## LaNi2Si2 [P4/nmm]
PBEsol results
electronic density of states near the Fermi level (within about 0.4 eV): 0.642 states/eV per atom

## VCr$_2$Co$_3$Rh$_2$ [C2/m]
PBEsol results
volumetric mass density: 9.689 g cm⁻³
average nearest-neighbour interatomic distance: 2.528 Å
a: 7.184 Å
b-axis length: 7.114 Å
c lattice constant: 5.068 Å
interaxial angle β in the conventional cell: 134.7 deg

## Y$_2$AuCuSi$_2$ [P-6m2], neutral Au vacancy (VAu), supercell size: 24 atoms, reference: pure elements
HSE06 results
remark: doubtful: it includes the strain energy of another functional's geometry
E$_{form}$: 1.77 eV

## Ga$_2$SiS [I-42d], (110) face, 11.7 Å thin film
MACE-MPA-0 (machine-learned potential) results
E$_{surf}$: 0.57 J/m²

## cadmium(II) oxide (CdO), (101)-oriented film, thickness ~10 Å, Zn replacing the outermost Cd atoms
HISS results
valence band maximum below the vacuum level: 7.14 eV

## HfSnS$_4$ [P3m1], Hf-site Lu (LuHf) (site 1 of 2), 1 of 6 replaced
r2SCAN+rVV10 results
remark: doubtful
substitution energy E$_{sub}$: 0.60 eV

## Ti5Ru4Al [P4/mmm], (110) surface, 4.3 Å film
HSE06 results
remark: doubtful: it includes the strain energy of another functional's geometry
E$_{surf}$: 2.42 J/m²

## NiCO5 [P1], sheet, 1 layer
HSE06 results
remark: doubtful: the run may have ended in a false, metastable or unconverged electronic or spin state
calculated energy gap: 1.79 eV

## Zr$_4$CN$_3$ [P-3m1]
HSE12 results
calculated energy gap: 0.00 eV

## TaRhCu2Ni2 [Imm2]
PBEsol results
compression modulus: 240 GPa

## ScNbO4 [Pnc2], Ge substituting for Nb, 1 in 8
SCAN+rVV10 results
remark: doubtful: it includes the strain energy of another functional's geometry
substitution energy E$_{sub}$: 6.68 eV

## SnZnS2, sheet
HSE12 results
calculated maximum bandgap in the neighbourhood of the Fermi energy: 2.820 eV
calculated electronic gap between occupied and empty levels: 2.820 eV

## TiRhCuSn [F-43m]
PBEsol results
volume: 15.1 Å3/atom

## Ca4Mg6ZnIn3 [P1]
HSE06 results
ΔE$_f$: -0.24 eV per atom

## MgAl2O4 [I41/amd], Se substituting for Al, 1 in 8
HSE06 results
calculated maximum bandgap in the neighbourhood of the Fermi energy: 2.091 eV
calculated electronic gap between occupied and empty levels: 2.091 eV
total spin moment per cell: 1 μ_B
maximum spin magnetic moment on a single atom: 0.457 μ_B

## Al$_2$In$_{13}$Ga$_9$Se$_{24}$ [P31m], two solute atoms near each other
HSE12 results
remark: doubtful: it includes the strain energy of another functional's geometry
defect–defect interaction energy (negative if attractive): 0.163 eV